Calculated properties

low-density amorphous InGaZnO4 (5.53 g/cm³), In atom (neighbours O at 2.05, 2.09, 2.10, 2.16 and 2.20 Å; nearest metal Ga at 3.00 Å; 4.78 Å from the defect) at an O vacancy holding one H (charge 0; as H on metal; the missing O was bonded to 3 In and 1 Zn; nearest metals In at 1.8 Å, Zn at 2.2 Å, In at 2.5 Å, In at 2.7 Å and In at 2.8 Å) by HSE06 on r2SCAN geometries (remark: not checked against measurements; a learned potential made the glass; it may ionize in a larger cell; this method's Ga and In couplings were 30 to 70% too small in two measured radicals; the isotropic part lacks core polarization; this form is never the stable one in HSE06) → ¹¹⁵In Fermi contact hyperfine coupling 45.1 MHz, principal ¹¹⁵In hyperfine coupling constant of least magnitude 44.5 MHz, ¹¹⁵In hyperfine coupling tensor principal component (intermediate in magnitude) 44.7 MHz, principal hyperfine parameter Aii of ¹¹⁵In (largest in magnitude) 46.1 MHz
wurtzite OZn, O-vacancy-assisted migration of O-site N, path: the lowest for long-range travel within one plane, charge +1 by GGA-PBEsol (remark: a rival form or path lies close; not checked against measurements) → migration volume (positive if pressure raises the barrier) 0.3 Å³, slope of migration energy vs. tensile biaxial strain in the (001) plane -7 meV/%, dE_m/dε (uniaxial stress ∥ [100], tensile ε > 0) -2 meV/%
wz-ZnO with Ga and compensating vacancies on 8.33% and 4.17% of the cation lattice sites, respectively, stress-free, Zn42Ga4O48 SQS supercell, one configuration, monodomain by r2SCAN+rVV10 (remark: not checked against measurements) → e33 piezoelectric coefficient 1.34 C m⁻², e31 piezoelectric coefficient -0.65 C m⁻², e15 piezoelectric coefficient -0.50 C m⁻², piezoelectric stress constant e31,f of a clamped thin film -1.35 C m⁻²
F atom loss from gaseous WF3(NH2) to form WF2(NH2) by r2SCAN-D4//ωB97X-D3(BJ) (remark: not checked against measurements; a ground state's spin is unsure) → ΔE_diss(0 K) 5.30 eV